a mean-field microkinetic model on r²SCAN+rVV10//rev-vdW-DF2 (worse than guessing on published processes) predicts that the Cp2Ni/O2 thermal ALD process for Ni on a Ni(111) surface (doses: 10 Pa for 2 s then 100 Pa for 10 s, with 5 s purges) (remark: this model missed its lab check; the growth of metal is probably false, as such processes give oxides; the model has no sink for the precursor's carbon, so any that stays limits growth; saturation is unsure, as dense layers rebuild the surface) has a minimum temperature of the ALD window, scanned from 50 to 400 °C of 275 °C.

a mean-field microkinetic model on optB88-vdW//rev-vdW-DF2 (worse than guessing on published processes) predicts that thermal-mode ALD of Ti5Si3, step 1 TiI4, step 2 SiH4, step 3 H2, on the Ti5Si3(0001) growth surface with both Si and Ti in the terminating layer (doses: 10 Pa for 2 s then 100 Pa for 10 s then 100 Pa for 10 s, with 5 s purges) (remark: this model missed its lab check; near this end, the outcome rests on a by-product's vapour pressure, which is very unsure; near this end, growth may be false, as it's under a layer whose volatility is assumed) has a minimum temperature of the ALD window, scanned from 50 to 400 °C of 200 °C.

a mean-field microkinetic model on rev-vdW-DF2 (worse than guessing on published processes) gives thermal ALD of MoSi2 by sequential MoCl5 and then Si3H8 exposures on Mo/Si-terminated tetragonal-phase MoSi2(110) (doses: 10 Pa for 2 s then 100 Pa for 10 s, with 5 s purges) (remark: this model missed its lab check; some by-products' volatility is assumed; the precursor may go on decomposing, so the real window may end far lower; the film may be impure; by-products leave only because the model's crowding weakens their binding; a dose's limit may be the assumed depth at some temperatures) a minimum temperature of the ALD window, scanned from 50 to 400 °C of 325 °C and a highest temperature of the ALD window, scanned from 50 to 400 °C of 400 °C.

a mean-field microkinetic model on rev-vdW-DF2 (worse than guessing on published processes) gives thermal ALD of Rh on Rh(211) from Rh(MeCp)(chd), then O2 (doses: 10 Pa for 2 s then 100 Pa for 10 s, with 5 s purges, chd: 1,3-cyclohexadiene) (remark: this model missed its lab check; every site acts as a step edge in the model; the precursor already loosens a ligand as it lands; the model has no sink for the precursor's carbon, so any that stays limits growth; crowding rests on a rough rule; saturation is unsure, as dense layers rebuild the surface; rests on which adsorbates are assumed to crowd each other; the precursor may go on decomposing, so the real window may end far lower; the film may be impure; by-products leave only because the model's crowding weakens their binding) a minimum temperature of the ALD window, scanned from 50 to 400 °C of 250 °C.

a mean-field microkinetic model on rev-vdW-DF2 (worse than guessing on published processes) gives thermal-mode ALD W on W(110) (precursor: W(C6H6)2, co-reactant: O2) (doses: 10 Pa for 2 s then 100 Pa for 10 s, with 5 s purges) (remark: this model missed its lab check; the growth of metal is probably false, as such processes give oxides; the model has no sink for the precursor's carbon, so any that stays limits growth; saturation is unsure, as dense layers rebuild the surface; rests on which adsorbates are assumed to crowd each other; the precursor may go on decomposing, so the real window may end far lower; the film may be impure) a minimum temperature of the ALD window, scanned from 50 to 400 °C of 400 °C.

a mean-field microkinetic model on rev-vdW-DF2 (worse than guessing on published processes) gives Cu growth on the Cu(111) surface by thermal ALD with Cu(acac)2/O2/NH3 cycles (doses: 10 Pa for 2 s then 100 Pa for 10 s then 100 Pa for 10 s, with 5 s purges, acac: acetylacetonate) (remark: this model missed its lab check; the precursor already loosens a ligand as it lands; the model has no sink for the precursor's carbon, so any that stays limits growth; saturation is unsure, as dense layers rebuild the surface; the film may be impure) a minimum temperature of the ALD window, scanned from 50 to 400 °C of 200 °C.

a mean-field microkinetic model on r²SCAN+rVV10//rev-vdW-DF2 (worse than guessing on published processes) gives Mo(CH2CHCHCH2)3 + O2 + H2 thermal ALD of Mo on an Mo(110) substrate, reactants dosed in the order listed (doses: 10 Pa for 2 s then 100 Pa for 10 s then 100 Pa for 10 s, with 5 s purges) (remark: this model missed its lab check; depends on steps whose barriers are unknown; the precursor already loosens a ligand as it lands; the model has no sink for the precursor's carbon, so any that stays limits growth; saturation is unsure, as dense layers rebuild the surface) a minimum temperature of the ALD window, scanned from 50 to 400 °C of 400 °C.

a mean-field microkinetic model on r²SCAN+rVV10//rev-vdW-DF2 (worse than guessing on published processes) predicts that thermal ALD of Ru on Ru(10-15) from (1-isopropyl-4-methylbenzene)(cyclohexa-1,3-diene)ruthenium and H2O (doses: 10 Pa for 2 s then 100 Pa for 10 s, with 5 s purges, chd: 1,3-cyclohexadiene, cymene: p-cymene) (remark: this model missed its lab check; every site acts as a step edge in the model; the precursor already loosens a ligand as it lands; the model has no sink for the precursor's carbon, so any that stays limits growth; the window has gaps; near this end, deposition starts late, within 200 more cycles) has a minimum temperature of the ALD window, scanned from 50 to 400 °C of 225 °C.

a mean-field microkinetic model on r²SCAN+rVV10//rev-vdW-DF2 (worse than guessing on published processes) predicts that thermal ALD of Ir on Ir(211) from Ir(CH2CHCH2)(CO)3, then O3, then H2 (doses: 10 Pa for 2 s then 100 Pa for 10 s then 100 Pa for 10 s, with 5 s purges) (remark: this model missed its lab check; every site acts as a step edge in the model; the precursor already loosens a ligand as it lands; the model has no sink for the precursor's carbon, so any that stays limits growth; the window has gaps) has a minimum temperature of the ALD window, scanned from 50 to 400 °C of 50 °C.